Computed values

HSE gives a defect pair of a substitutional Fe impurity at the Ga site and a substitutional As impurity at the N site (Fe_Ga–As_N) in GaN (charge +1, spin 2, about C3v symmetry, nucleus: Ga with 4 N at 1.94 to 2.00 Å, 4.66 Å from the atom with the most spin) (remark: may be spin-contaminated) a ⁶⁹Ga quadrupolar coupling constant C_Q of 13.0 MHz, a η of 0.00, a Voronoi spin population of the atom of 0.003 electrons and a p-projected spin magnetization within the atom's PAW sphere of 0.002 electrons. r2SCAN+rVV10 gives fluorinated bixbyite Y2O3(111) (3.1 bridging F/nm²) after adsorption of 3.1 HF/nm² (in-plane supercell area: 1.94 nm2) (remark: a rebuilt layer, which a real surface needn't reach) an average Bader charge on added F atoms coordinated to 3 Y of -0.85 e and an average F–Y bond length of added F bonded to 3 Y of 2.435 Å. r²SCAN gives an In atom (bonded to 6 O; 2.55 Å from the defect) at interstitial H (charge +1; as a hydroxyl; nearest metals In at 2.4 Å, In at 2.6 Å, Zn at 2.8 Å, In at 2.8 Å and In at 2.8 Å) in amorphous In-Zn oxide (In:Zn = 5:1) (remark: such values missed their lab check, which had only other elements; a learned potential made the glass; the sign means little, as η is near 1) a ¹¹⁵In C_Q of -300 MHz and a quadrupole asymmetry parameter η of 0.92. RPBE gives TaN in P-62m, no. 189 (ε phase, uniaxial tension along [10-10], other stresses relaxed) a tensile Cauchy stress σ at a strain of 15% of 41.9 GPa, a tensile Cauchy stress σ at a strain of 17.5% of 44.6 GPa, a tensile Cauchy stress σ at a strain of 20% of 45.7 GPa and a tensile Cauchy stress σ at a strain of 22.5% of 44.6 GPa. r²SCAN gives a Zn atom (bonded to 4 O; 3.47 Å from the defect) at interstitial H (charge +1; as a hydroxyl; nearest metals In at 2.4 Å, In at 2.6 Å, Ga at 3.0 Å, In at 3.1 Å and In at 3.3 Å) in a-In–Ga–Zn–O with cation ratio In:Ga:Zn = 3:2:1 (remark: such values missed their lab check; a learned potential made the glass) a ⁶⁷Zn NMR quadrupolar coupling parameter C_Q of -22.4 MHz and a quadrupole asymmetry parameter η of 0.30. HSE gives a Si dangling bond (backed by three Si, a centre of the Pb family) with N in place of the Si near the interface of Si2N2O/Si(001) interface (0.9 Å from interface 1 on the Si side) (remark: one site in one model; one charge is only metastable; a nearby site is lower; a lower state of another sort isn't counted; this method missed its lab check) a +1/0 trap level above the silicon valence band edge of -0.35 eV. optB88-vdW//rev-vdW-DF2 gives the surface reaction SiH2Cl2* → SiH2Cl* + Cl* on the silicon-terminated (111) face of C54-phase TiSi2 at an initial CH3 coverage of 10.3 per nm² (periodic surface cell of 1.36 square nanometres) (remark: the same calculation in rev-vdW-DF2 missed its lab check on clean surfaces' barriers; the layer has a lower arrangement that the search missed; the surface itself rearranges; the layer rearranges into a lower form than its reference; may include a further rebuilding of the surface; the barrier may be too low, as DFT didn't follow the whole path) an E_a,app (from the gas-phase reactant) of 1.84 eV. dielectric-dependent r2SCAN hybrid on r2SCAN geometries predicts that Sc_Si at the Si core of the Lomer edge dislocation in SiC in F-43m, no. 216 (Burgers vector 1/2⟨110⟩, line along ⟨110⟩, glide plane (001), core structure: 5/7 ring, one defect per 12.3 Å of line) (remark: the same calculation in r2SCAN missed its lab check in Si; the crystal between the cell's cores is strongly sheared) has a binding energy to the dislocation in charge state -1 (positive = attractive) of 2.26 eV. r²SCAN predicts that unsaturated Si bond on an Si atom bonded to one Ge, one O and one Si near the interface of HfO2/SiO2 on Si0.75Ge0.25(001) with the in-plane lattice constant of Si (0.6 Å into the Si0.75Ge0.25 from interface 1, the upper (001) face of Si0.75Ge0.25 against SiO2, total charge +1, reaction: Si-H → bare Si + H on a nearby anion) (remark: one path at one site in one model; the same calculation in HSE06 missed its lab check) has an energy of the transition state relative to the neutral passivated site alone and a hole at the valence-band edge of Si0.75Ge0.25 of 2.47 eV. DD-PBE0 on HSE06 geometries gives a substitutional Ca impurity at the Al site (Ca_Al) in AlN (0 charge state, S = 1/2, symmetry close to Cs) a N↑ − N↓ summed over all Al atoms of -0.01 electrons, a N↑ − N↓ summed over all Ca atoms of 0.05 electrons and a N↑ − N↓ summed over all N atoms of 0.96 electrons. RPBE ΔSCF on r2SCAN+rVV10 geometries gives a C atom (bonded to H and 2 C, and to Ni of the surface) of intact adsorbed CpH on clean NiSi(010) surface (indexed in Pnma with b as the shortest axis) (areal coverage of 0.89 per square nanometer) (remark: not checked against measurements; the thin slab distorts; the surface is metastable, as it has a lower form) a core-level C 1s binding-energy shift (relative to C bonded to H and 2 C in gaseous CpH, 1.35 and 1.46 Å from its heavy neighbours, after adding the adsorbate-free surface's work function) of -1.45 eV. HSE predicts that Cl on O's site in amorphous In-Ga-Zn oxide (In:Ga:Zn = 1:4:1) (mean over sites) (remark: a learned potential made the glass; not checked against measurements; a lower hop is often missed; one hop doesn't show how mobile it is) has a lowest single-hop migration barrier of Cl, charge +1 of 1.78 eV. G0W0@ωB97X-D3(BJ)//ωB97X-D3(BJ) predicts that gaseous Ru(tBu-dad) (name: (1,4-di-tert-butyl-1,4-diazabutadiene)ruthenium) (remark: not checked against measurements; a ground state's spin is unsure) has an IE of occupied level 25, numbered from the top with degenerate levels merged of 15.5 eV, an IE of occupied level 26, numbered from the top with degenerate levels merged of 16.4 eV, an IE of occupied level 27, numbered from the top with degenerate levels merged of 16.7 eV, an IE of occupied level 28, numbered from the top with degenerate levels merged of 18.0 eV, an IE of occupied level 29, numbered from the top with degenerate levels merged of 18.8 eV and an IE of occupied level 30, numbered from the top with degenerate levels merged of 21.3 eV. optB88-vdW//rev-vdW-DF2 predicts that the reaction Al(C2H5)3Cl* + Cu* → Al(C2H5)2Cl* + Cu(C2H5)* on Al/Cu-terminated θ-CuAl2(101) (remark: this method puts whole depositions too far uphill) has a ΔE of reaction with adsorbates at infinite separation of -0.45 eV. HSE06+D3(BJ) predicts that an O vacancy near the interface of amorphous Al2O3 on monolayer MoS2 (4.8 Å into the amorphous Al2O3 from interface 2, at a site bonded to 3 Al) (remark: one site in one model; this method missed its lab check) has an isotropic Al-27 hyperfine coupling constant of the atom with the largest spin density, charge state +1 of 321.7 MHz. a mean-field microkinetic model on rev-vdW-DF2 (worse than guessing on published processes) gives thermal atomic layer deposition of Cu on Cu(111) using Cu(hfac)2 followed by HCOOH (doses: 10 Pa for 2 s then 100 Pa for 10 s, with 5 s purges, hfac: hexafluoroacetylacetonate) (remark: this model missed its lab check; the precursor already loosens a ligand as it lands; the model has no sink for the precursor's carbon, so any that stays limits growth; self-limited growth) a net growth per cycle (GPC) of Cu at 100 °C of 1.5 atoms/nm², a net growth per cycle (GPC) of Cu at 200 °C of 2.7 atoms/nm², a net growth per cycle (GPC) of Cu at 300 °C of 2.5 atoms/nm² and a net growth per cycle (GPC) of Cu at 400 °C of 1.5 atoms/nm². ωB97M-V//r2SCAN+rVV10 predicts that the reaction Sn(tfac)2* + F* + Htfac(g) → Sn(tfac)3* + HF(g) (tfac = trifluoroacetylacetonate) at a top Sn atom (originally bonded to 5 O and 1 F) on fluorinated (110) surface of rutile SnO2 bearing 9.3 F atoms per nm² (in-plane supercell area: 1.29 nm2) (remark: not checked against measurements; a state may be metastable; crowded by its periodic images; sensitive to the slab's thickness) has a reaction energy of ligand uptake of -0.16 eV. HSE06 on r2SCAN geometries predicts that Ru_i in amorphous SnO2 (net charge +4, mean of the cells) (remark: not checked against measurements; a learned potential made the glass; charge or spin leaves the guest in some cells; an electronic state is unsure; a saddle is unconfirmed; a lower path may be missing) has a barrier for 10 Å migration out of its deepest site of 8.23 eV. harmonic transition-state theory on rev-vdW-DF2 predicts that Ru–hfac bond cleavage on Ru(0001) (Ru(hfac)(CO)2* → Ru(CO)2* + hfac*) (hfac: hexafluoroacetylacetonate) (remark: this method missed its lab check on barriers; a ligand is bound by another atom than usual; the saddle has no imaginary mode on a rigid slab; the barrier may be too low, as DFT didn't follow the whole path) has a log10 k_b (s⁻¹ per site, unit coverages) at 300 °C of 7.7. r2SCAN ΔSCF gives the metal atom (of those within 4 Å) whose 1s level changes most at interstitial H (charge +1) in low-density amorphous InGaZnO4 (5.53 g/cm³) (remark: not checked against measurements; a learned potential made the glass; without the cell's charged background, about 0.2 eV higher per unit of positive charge; some sites include a lasting rearrangement of the glass) a lowest In 3d binding energy shift among 12 In sites with respect to the In average in the defect-free film of -0.28 eV, a ΔBE(In 3d) relative to the In mean in the defect-free film (max of 12 In sites) of 0.70 eV and a mean In 3d core-level binding-energy shift over the 8 sites bonded to 5 O (relative to the In mean in the defect-free film) of 0.39 eV. HSE06 on r2SCAN geometries predicts that a Zn atom (bonded to 4 O at 1.90 to 2.00 Å) in amorphous In-Zn oxide (In:Zn = 2:1) (defect-free, quenched sample 3) (remark: such values missed their lab check; a learned potential made the glass) has a ⁶⁷Zn NMR quadrupolar coupling parameter C_Q of 22.2 MHz. HSE gives a substitutional vanadium impurity at the In site in cubic In2O3 (charge 0, spin 1, on the In site with 6 O at a mean 2.19 Å, about C2 symmetry, nucleus: In with 6 O at 2.12 to 2.25 Å, 3.35 Å from the atom with the most spin, mean of 2 alike) a ¹¹⁵In nuclear quadrupole coupling constant of -107 MHz, a η of 0.85, a Voronoi spin population of the atom of 0.003 electrons, a PAW-sphere s spin population of the atom of 0.003 electrons and a p-projected spin magnetization within the atom's PAW sphere of 0.001 electrons. CCSD(T) with measured sublimation enthalpies and rev-vdW-DF2's formation energy of the solid gives the reaction Sc(MeCp)3(g) + SiHCl3(g) → ScSi(s) + 3 cyclo[C(CH2)CHCHCHCH](g) + 1/2 H2(g) + 3 HCl(g) an enthalpy of reaction at 298 K of 7.65 eV. r2SCAN+rVV10 predicts that the reaction H2 → H* + H* (dissociative adsorption) on bare Re(0001) facet (1.05 nm² simulation cell) has a transition-state interatomic distance of the H–H bond broken in the reaction of 1.18 Å and a lower bound on the TS imaginary frequency of 878 cm-1. ωB97X-D3(BJ) gives gaseous Pt(MeCp)(CH3)(OH)2 a permanent dipole moment of 4.47 D. r²SCAN predicts that an H atom (neighbours Zn at 1.66 Å (which has 3 O), In at 2.03 Å (5 O), In at 2.20 Å (5 O); nearest O at 2.76 and 2.79 Å) at an O vacancy holding one H (charge +1; as H on metal; the missing O was bonded to 2 In and 2 Zn; nearest metals Zn at 1.8 Å, In at 2.2 Å, In at 2.2 Å, Zn at 2.9 Å and Zn at 3.5 Å) in a-In–Ga–Zn–O with cation ratio In:Ga:Zn = 5:1:3 (remark: such values missed their lab check, which had only other elements; a learned potential made the glass) has a NQCC C_Q for ²H of 0.051 MHz and a quadrupole asymmetry parameter η of 0.66. LAK on r2SCAN geometries predicts that an In atom (bonded to 6 O; to 7 O without the defect; 2.34 Å from the defect) at an O vacancy holding one H (charge +1; as H on metal; the missing O was bonded to 1 In and 2 Ga; nearest metals Ga at 1.8 Å, In at 2.3 Å, Zn at 2.8 Å, Zn at 2.8 Å and Zn at 3.1 Å) in amorphous In-Ga-Zn oxide (In:Ga:Zn = 1:2:1) (remark: such values missed their lab check, which had only other elements; a learned potential made the glass; the sign means little, as η is near 1) has a ¹¹⁵In C_Q of -123 MHz. r²SCAN predicts that polar o-ZrO2 with 6.25% of the cations replaced by Sn ((001) film, -2% biaxial strain, Zr30Sn2O64 SQS cell, single domain, axis 1 = long axis, axis 3 ∥ P (fluorite reference)) (remark: not checked against measurements) has an elastic stiffness C44 of 91 GPa, an elastic stiffness C55 of 92 GPa and an elastic stiffness C66 of 140 GPa. HSE06-D3(BJ)//r2SCAN+rVV10 gives the reaction O-H* + Ti(NMe2)4 → O-Ti(NMe2)3* + HNMe2 (first ligand exchange) on GaAs(110), with one OH on each top Ga and one H on each top As (1.35 nm² cell) (remark: r2SCAN+rVV10 missed its lab check on barriers) an energy barrier measured from the adsorbed state of 0.28 eV, an E_TS − E(separated reactants) of -0.78 eV and a reverse barrier from the adsorbed products of 0.72 eV. r2SCAN+rVV10//rev-vdW-DF2 gives the reaction AlH3(N(CH3)3)* → AlH3* + N(CH3)3* on Al-terminated Al3Ta(110) precovered with 7.2 Cl per nm² (1.4 nm² cell) (remark: the same calculation in rev-vdW-DF2 missed its lab check on clean surfaces' barriers; the layer has a lower arrangement that the search missed; the surface itself rearranges; may include a further rebuilding of the surface; further bonds break past the saddle) an E_a,app (from the gas-phase reactant) of -0.43 eV and a transition-state energy relative to that on the clean surface, both referenced to the gas phase of 0.70 eV. GGA-PBEsol gives polar o-HfO2 co-doped on the cation sublattice with Sc (12.5%) and W (6.25%) (zero stress, single Hf26Sc4W2O64 SQS, single domain, axis 1 ∥ long axis, axis 3 ∥ P (fluorite reference)) (remark: not checked against measurements) a piezoelectric tensor component e33 of -1.53 C/m², a piezoelectric tensor component e31 of -2.17 C/m², a piezoelectric tensor component e32 of -1.64 C/m², a piezoelectric tensor component e15 of -0.38 C/m² and a piezoelectric tensor component e24 of 0.62 C/m². RPBE//rev-vdW-DF2 predicts that the reaction Al(C2H5)3* → Al(C2H5)2* + C2H5* on Al/Ni-terminated NiAl(110) precovered with 0.6 iPr-amd per nm² (1.64 nm² cell, iPr-amd: N,N'-diisopropylacetamidinate) (remark: the clean surface's cell may differ in width) has a transition-state energy relative to that on the clean surface, both referenced to the gas phase of 0.15 eV.